DFT results

With r2SCAN, we obtain for LaAcH₆ (lanthanum actinium hydride) (space group R3̄m) a hole mass (in the ab plane) of 0.30 m_e and a hole mass (along c) of 0.31 m_e.
Calculations on K₂Tb₂ZrSe₆ (potassium terbium zirconium selenide) (space group C2/m) with r2SCAN+rVV10 yield an energy of formation of -1.9 eV/atom.